Calculated properties

amorphous SiO2 with 4.1 OH per nm², C atom (in C6H16N2Zr; bonded to 2 H, N and C; one of 2 alike) of the adsorbed product of the step O-H* + O-Zr(NEtMe)3* → (O)2Zr(NEtMe)2* + HNEtMe (earlier: Zr(NEtMe)4 binds at O-H and loses NEtMe as HNEtMe), coverage 0.69 per nm² by PBEsol ΔSCF on r2SCAN+rVV10 geometries (remark: not checked against measurements; one small patch, and a learned potential made the glass; the surface is metastable, as it has a lower form; the product may have lower forms) -> C 1s binding energy shift relative to the C bonded to 2 H, N and C in Zr(NEtMe)4 vapor 0.19 eV
hydroxylated (-111) surface of monoclinic HfO2 with 2.3 terminal and 2.3 bridging OH groups per nm², C atom (bonded to 3 H and C; one of 4 alike) of intact adsorbed SiH3(NiPr2), coverage = 0.76/nm2 by PBEsol ΔSCF on r2SCAN+rVV10 geometries (remark: not checked against measurements) -> ΔEB(C 1s) relative to C coordinated by 3 H and one C in SiH3(NiPr2) gas -0.79 eV